First-principles data

Q: What does DFT-r2SCAN give for Zr2MoRu3Si3 (space group Amm2) (+2% uniaxial strain along [100], other dimensions held)?
A: The nearest-neighbor distance averaged over all atoms is 2.540 Å, the shortest Si–X distance (X in the first shell) is 2.416 Å and the first-shell Si bond distance (max.) is 2.811 Å.

Task: estimate the DFT-r2SCAN result for orthorhombic SnSi₁₁ (space group C222, orthorhombic) (in the GeSi₁₁ lattice).
Answer: nearest-neighbor distance averaged over all atoms 2.464 Å and ⟨dNN⟩ (Sn site, 6-fold coordination) 2.724 Å

Task: estimate the DFT-PBE result for monoclinic Ga₃YN₄ (space group C2/m, monoclinic) (in the YSc₃N₄ lattice).
Answer: nearest-neighbor distance averaged over all atoms 2.035 Å and ⟨dNN⟩ (Ga site, 6-fold coordination) 2.291 Å

Task: estimate the DFT-r2SCAN result for triclinic Ga₆P₃As₂Sb (space group P1, triclinic) (in the In₆P₃As₂Sb lattice).
Answer: nearest-neighbor distance averaged over all atoms 2.582 Å and ⟨dNN⟩ (Ga site, 4-fold coordination) 2.634 Å

Q: What does DFT-PBE give for rhombohedral GaInO₃ (space group R32, rhombohedral) (+1.5% shear, axes [0001] and [11̄00])?
A: The nearest-neighbor distance averaged over all atoms is 2.047 Å, the shortest Ga–X distance (X in the first shell) is 1.995 Å and the first-shell Ga bond distance (max.) is 2.119 Å.

Q: What does DFT-PBE give for monoclinic NbLaBa₂S₆ (space group C2/m, monoclinic) (under biaxial strain of +1.6% in the (001) plane, other dimensions fixed)?
A: The nearest-neighbor distance averaged over all atoms is 2.666 Å, the shortest S–X distance (X in the first shell) is 2.476 Å and the first-shell S bond distance (max.) is 2.481 Å.

Q: What does DFT (LDA) give for ScBi (space group Fm-3m) (on the lattice of ScSb)?
A: The nearest-neighbor distance averaged over all atoms is 2.877 Å and the ⟨dNN⟩ (Bi site, 6-fold coordination) is 2.877 Å.

Q: What does DFT-PBEsol give for WC (space group Fm-3m) (-1.5% biaxial strain in the (110) plane, other dimensions held)?
A: The nearest-neighbor distance averaged over all atoms is 2.140 Å, the shortest W–X distance (X in the first shell) is 2.140 Å and the first-shell W bond distance (max.) is 2.156 Å.